DFT results

1. PbHgSr(112̄0) surface in P6₃mc, 10.0 Å thick film: mBEEF (remark: doubtful: it includes the strain energy of another functional's geometry) surface energy per unit area 0.61 J m-2
2. WV₂TiN₂(100) surface in Imm2, 7.9 Å thick film: hybrid DFT (HSE06) theoretical bandgap 0.00 eV